DFT results

Calculations on CaZn2As2 (space group #164) with HSE06 yield a complexity factor of the holes in HSE06 of 0.9, a hole mass in HSE06, in the lightest direction of 0.28 mₑ, a hole mass in HSE06, in the heaviest direction of 0.51 mₑ, a least vertical distance from the holes' band to the next, near its edge, in HSE06 of 0.05 eV, an assured complexity factor of the holes in HSE06 of 0.9 and an assured density-of-states mass of the holes in HSE06 of 0.31 mₑ.